crystal  space group  system  theory  remark  result
gas-phase ion-pair formation e⁻ + TiMeCl3 → TiMeCl2⁺ + Cl⁻ + e⁻  -  -  CCSD(T)//ωB97X-D3(BJ)  not checked against measurements; some of this molecule's thresholds have a large triples correction  thermochemical onset at 0 K 8.99 eV
Nb(CH₃)₃Cl₂ + Al(CH₃)₃ → Nb(CH₃)₄Cl + Al(CH₃)₂Cl (gas-phase ligand exchange)  -  -  ωB97X-D3(BJ)  -  r(Nb–C) for the bond formed in the first product 2.16 angstrom; Mayer bond order between the newly bonded Nb and C atoms in the first product 1.09; Nb Hirshfeld charge (first product) 0.79 e; Al-Cl distance (new bond, second product) 2.11 angstrom; Al–Cl Mayer bond order in the second product (new bond) 1.14; Hirshfeld charge on Al in the second product 0.58 e
substitutional H on an O site in amorphous indium gallium oxide (In/Ga = 1/5)  -  site mean  HSE06  a learned potential made the glass; not checked against measurements; leaves out levels buried in the valence band, so may be too shallow; some of its traps are shallow in r2SCAN, and may ionise in a larger cell  position of the filled Kohn-Sham defect state relative to the CBM, q = -1 -1.42 eV
S vacancy with added 2 F near the interface of amorphous SiO2 on monolayer MoS2  -  1.5 Å from interface 1 in monolayer MoS₂  r²SCAN+rVV10  one site in one model; one charge is only metastable; the same calculation in HSE06 missed its lab check  trap energy above the valence band of 1L MoS₂, +2/+1 transition -0.14 eV
alpha-quartz SiO2  P3221  As on O's site, net spin 1 μB at charge +2 and 0 μB at charge +1, in a metastable form at charge +2  DD-r²SCAN  the spin is unsure; a lower electronic state was found; one vibration describes it poorly; a lower state was found; such barriers missed their lab check, and real ones can be far lower  classical hole capture barrier at charge +1 from the configuration coordinate diagram 0.48 eV; Marcus barrier height for hole trapping at the defect with charge +1 0.12 eV
amorphous In-Ga-Zn oxide (In:Ga:Zn = 1:1:4)  -  O atom (bonded to 2 In and 2 Zn; to 2 In, 1 Ga and 1 Zn without the defect; 3.96 Å from the defect) at interstitial H (charge -1; as H on metal; nearest metals Zn at 1.6 Å, Zn at 1.7 Å, Zn at 2.9 Å, Ga at 3.2 Å and In at 3.5 Å)  LAK on r²SCAN geometries  such values missed their lab check; a learned potential made the glass; usually not the lowest form at this charge; includes a lasting rearrangement of the glass  ¹⁷O quadrupolar coupling constant C_Q 3.39 MHz
atomic H adsorbed on Ni/Si-terminated NiSi(111) precovered with 13.0 Si per nm²  -  1.54 nm² cell  rev-vdW-DF2  the search may have missed a lower arrangement of the layer  net charge of the adsorbed species by Bader analysis -0.63 e; work function change upon adsorption, ΔΦ -0.09 eV; highest harmonic wavenumber of the adsorbate 2036 cm-1
IrO2  P42/mnm  Ru on O's site  RPBE on r²SCAN geometries  -  Ru site moment, m(Ru) 0.87 μ_B
electron-impact cracking of IrOCl₃ gas to IrOCl₂⁺ + Cl + 2e⁻  -  -  CCSD(T)//ωB97X-D3(BJ)  not checked against measurements; some of this molecule's thresholds have a large triples correction  thermochemical onset at 0 K 11.64 eV
diamond-cubic germanium  -  N–vacancy complex (N_Ge–V_Ge), overall spin moment 1 μB when the defect charge is -2, 0 μB when it is -3  HSE06  depends on the cell's size; such values missed their lab check  PL FWHM (0 K, hole capture, initial charge -3) 0.04 eV
splitting of chemisorbed HCN into adsorbed CH and a nitrogen adatom on Si-terminated C54-type TiSi₂(111)  -  -  rev-vdW-DF2  this method missed its lab check  activation energy (E_a) relative to the adsorbed reactant state 1.04 eV; energy of the activated complex relative to the reactant in the gas phase -0.65 eV
amorphous indium gallium zinc oxide with an atomic ratio of In:Ga:Zn = 2:1:1  -  O atom (bonded to 3 In and 1 Ga; 3.62 Å from the defect) at an O vacancy (charge +2; the missing O was bonded to 2 In and 2 Zn; nearest metals Zn at 2.2 Å, Zn at 2.4 Å, In at 2.5 Å, In at 2.7 Å and Ga at 2.9 Å)  r²SCAN  such values missed their lab check; a learned potential made the glass; includes a lasting rearrangement of the glass; the sign means little, as η is near 1  ¹⁷O quadrupolar coupling constant C_Q -1.95 MHz; quadrupole asymmetry parameter η 0.97
pair of neutral Mg and Y atoms in vacuum  -  lowest state identified, spin-unrestricted SCF  scalar-relativistic r²SCAN  -  difference between the numbers of majority- and minority-spin electrons at 0.5 Å 1; difference between the numbers of majority- and minority-spin electrons at 0.6 Å 1; difference between the numbers of majority- and minority-spin electrons at 0.7 Å 1; difference between the numbers of majority- and minority-spin electrons at 0.8 Å 1; difference between the numbers of majority- and minority-spin electrons at 0.9 Å 1; difference between the numbers of majority- and minority-spin electrons at 1 Å 3
alpha′-Ag₃In  -  -  r²SCAN  not checked against measurements  squared Drude plasma energy 73.8 eV²
wurtzite aluminium nitride  P6₃mc, No. 186  interstitial Ni atom, defect charge q = 0, n_def = 1 × 10^20 cm^-3, T = 300 K, RTA solution  HSE06 (partly with r²SCAN force constants) + T-matrix and Boltzmann transport  the same calculation in r2SCAN missed its lab check  frequency below which phonons carry 50% of the heat 3.5 THz; cutoff phonon mean free path for 50% accumulation of κ_lat 210 nm
one Mg atom on free-standing monolayer 1H-WSe2 with two Se vacancies, one in each face and as close as they can be  -  -  HSE06+rVV10 on r²SCAN+rVV10 geometries  not checked against measurements  activation energy for penetration of the sheet from the site where it lands 2.46 eV
zirconium(IV) oxide (ZrO₂)  Pca2₁, No. 29  Zr-site Be, atoms exchanged with reservoirs of the pure elements  HSE06  a hybrid suits this metal reservoir poorly; not checked against measurements  formation energy with the Fermi level at midgap 5.68 eV; most stable charge state with the Fermi level at midgap -2 e; E_form at the VBM (q = 0) 8.00 eV; E_form at the VBM (q = -2) 11.21 eV
ordered Hf₀.₅Zr₀.₅O₂  P2₁, No. 4  O-site P, ordered alloy, 2a site coordinated by 2 Zr, 1 Hf and 1 O at an average distance of 2.21 Å, chemical potentials set to those of the pure elements  HSE06  not checked against measurements  formation energy with the Fermi level at midgap 7.78 eV; most stable charge state with the Fermi level at midgap 1 e; E_form at the VBM (q = +3) -0.79 eV; E_form at the VBM (q = +1) 4.90 eV; E_form at the VBM (q = -1) 11.54 eV
amorphous In-Ga-O with In:Ga = 1:1  -  12 O atoms (those within 4 Å of the defect) at an O vacancy holding one H (charge -1; as H on metal; the missing O was bonded to 2 In and 1 Ga; nearest metals In at 1.8 Å, In at 2.1 Å, Ga at 2.1 Å, In at 3.7 Å and Ga at 3.7 Å)  r²SCAN  not checked against measurements; a learned potential made the glass; metals trap two of the electrons, and in HSE06 such forms are almost never as stable as charge +1; without the cell's charged background, about 0.2 eV higher per unit of positive charge  mean O 1s binding energy shift in the initial-state approximation, relative to the same atoms without the defect -0.02 eV
moly disulfide (MoS₂)  -  lattice S atom given an initial recoil energy, 2H phase, PKA bonded to 3 Mo atoms, 150-atom cell at 0 K, r2SCAN+rVV10 lattice constants, PKA launched ~3° off [000-1] and 128° from the vector to a bonded neighbour, aimed 0.2 Å wide of the Mo atom 4.7 Å in front  r²SCAN molecular dynamics  -  peak displacement of the struck atom (6.91 eV recoil) 1.64 angstrom; peak displacement of the struck atom (7.57 eV recoil) 1.81 angstrom; peak displacement of the struck atom (8.29 eV recoil) 2.41 angstrom; peak displacement of the struck atom (9.95 eV recoil) 2.44 angstrom; peak displacement of the struck atom (11.9 eV recoil) 2.64 angstrom; peak displacement of the struck atom (14.3 eV recoil) 2.79 angstrom
clean Cu(111) compared with amorphous TiO₂ with an OH density of 4.1 nm⁻²  -  initial uptake of HfCl4 after the inhibitor butylphosphonic acid (100 Pa; a layer with a one-molecule gap in each cell wherever it stays), precursor partial pressure 10 Pa  transition-state theory on rev-vdW-DF2//r²SCAN+rVV10 (no better than guessing on published processes)  this method missed its lab check on sticking probabilities; first steps on ideal surfaces, not a film's selectivity; one patch of a glass that a learned potential made; this approach missed its lab check on selectivity; uptake on Cu(111) is rough; uptake on TiO2 may be too high  log10 of the uptake rate ratio of Cu(111) to TiO₂ at 150 °C -13.9; log10 of the uptake rate ratio of Cu(111) to TiO₂ at 250 °C -12.1
ligand exchange reaction [Co(H₂O)₆]²⁺ + CH₄N₂O → [Co(CH₄N₂O)(H₂O)₅]²⁺ + H₂O in water  -  ligand, in any protonation state: urea  PBE0-D3(BJ)/SMD//B3LYP-D4 with no outer waters  the same calculation in ωB97M-V/SMD missed its lab check; the method's mean absolute error on like measurements is 8.8 log units  binding constant expressed as log10 K at 25 °C 0.8
N₂H₄/β-Si₃N₄(0001) adsorption system with site densities of 6.0 per nm² for OH and 6.0 per nm² for NH  -  adsorbed without dissociation, 0.67/nm²  HSE06-D3//r²SCAN+rVV10  not checked against measurements; the surface is metastable, as it has a lower form  adsorption energy E_ads (negative = exothermic) -0.87 eV
V_O–N complex near the a-Al₂O₃/a-SiO₂ interface  -  1.2 Å from interface 1 on the amorphous Al₂O₃ side  HSE06  one site in one model  net magnetic moment (spin only) in charge state 0 1 μ_B; shortest bond length of the N atom, to Al, charge state 0 1.859 angstrom; q_IAO(N), charge state 0 -0.78 e; maximum Hirshfeld spin moment on a single atom (N), charge state 0 0.71 μ_B
polar orthorhombic (space group No. 29) Hf₀.₅Zr₀.₅O₂ co-substituted with La (6.25% of cation sites) and Ge (3.12% of cation sites) plus compensating O-site vacancies (1.56% of O sites)  -  0 GPa, Zr₁₅Hf₁₄La₂GeO₆₃ quasirandom supercell, single configuration  HSE06  not checked against measurements  cell length a 5.295 angstrom; cell parameter b 5.092 angstrom; lattice parameter c 5.121 angstrom
pair of neutral Zn and Y atoms in vacuum  -  classical trajectories on the repulsive branch of the lowest potential curve found, Y impinging on stationary Zn, laboratory impact energy  scalar-relativistic r²SCAN  not checked against measurements  S_n(E = 236 eV) 472 eV Å²; S_n(E = 708 eV) 864 eV Å²; S_n(E = 2360 eV) 1610 eV Å²; S_n(E = 7079 eV) 2560 eV Å²
the gas-phase reaction Zn(NEt2)2 + H2O → Zn(NEt2)(OH) + HNEt2  -  -  PBE0-D3(BJ)  not checked against measurements; the saddle lies below the separated products; the reactants first form a complex; the barrier from the reactants' complex may be much higher  one-step barrier height in enthalpy at 298 K with respect to the free reactants -26.4 kJ mol⁻¹; entropic term ΔS‡ of the one-step barrier at 298 K and 1 bar, measured from separated reactants -150 J/(mol K)
IrAl  Pm-3m  free-standing 0.64 nm thick (110) film, 3 atomic layers, with 7.9 O atoms/nm² adsorbed in an ordered layer on the top face  RPBE on rescaled r²SCAN geometries  this method missed its lab check on elements' work functions  mean work function φ (upper and lower surfaces) 5.31 eV
bare Au(111)  -  ordered monolayer of the thiol C2H6S (R-SH → RS* + ½ H2, R = ethyl), 3.92 molecules per nm², 2 per cell  rev-vdW-DF2  without the metal adatoms that real thiolates bind; without the herringbone reconstruction  avg. no. of bonds to substrate 2 per molecule; average S–Au bond length (molecule–surface) 2.48 angstrom
amorphous Al₂O₃ layer between (001)-oriented TiN electrodes  -  mean line of the regular O atoms 3 to 5.5 Å from the metal in the amorphous Al2O3 in a stack  r²SCAN ΔSCF  one small model of the interface; the stack has a lower, rebuilt form; the oxide's binding energies are probably too high  oxygen 1s photoelectron binding energy E_b below the Fermi level, calibrated to one experimental reference line 532.75 eV
reaction MoCp(CO)2(NO)* + H* → Mo(CO)2(NO)* + CpH* on Mo(321)  -  -  rev-vdW-DF2  this method puts whole depositions too far uphill  reaction energy with each species adsorbed separately 0.30 eV
wurtzite Al0.75Sc0.25N with In on 8.33% of the cation sites  -  stress-free, one quasi-random Al32Sc12In4N48 cell, uniform polarization reversal through the layered hexagonal structure  GGA-PBEsol  not checked against measurements  ferroelectric switching energy barrier 117.6 meV per formula unit; ΔE between final and initial polarization states, E_final − E_initial, with dopants kept on their original sites 8.2 meV per formula unit; P_sp (half the switching charge along c) 116.2 μC/cm2